Calculated properties

DFT-r2SCAN run on orthorhombic Ca₄NBiSe (Cmcm), Bi-site Sn (Sn_Bi), 1 out of 4 finished: cell parameter a = 6.720 Å, b lattice parameter = 15.61 Å, cell length c = 6.725 Å, avg. dopant–NN distance (9 neighbors) = 3.292 Å, relative change in mean atomic volume = -0.119 %
DFT-HSE06 run on monoclinic HgAgRbTe₂ (C2/m), (1 0 0) facet, d_slab = 6.9 Å (remark: doubtful: it includes the strain energy of another functional's geometry) finished: specific surface energy = 0.12 J/m²